{"compound": "α-cristobalite SiO₂(101) surface with 4.9 single silanol groups per nm²", "system": "band of the rock of CH3 bonded to Si (mixed with the antisymmetric Si-C stretch of CH3 bonded to Si; motion of the slab's own bonds; the 3rd highest in wavenumber of 3 such; 2 modes per cell) at the reacting site before the step O-SiMe3* + ZrCp(NMe2)3 → O-Zr(C5H5)(NMe2)2* + SiMe3(NMe2) (earlier: SiMe3(NMe2) binds at O-H and loses NMe2 as HNMe2), supercell cross-section 1.6 nm²", "method": "rev-vdW-DF2", "remark": "such values missed their lab check in r2SCAN+rVV10; less sure, as it couples to atoms that were held", "intensity-weighted mean harmonic frequency [cm-1]": 659}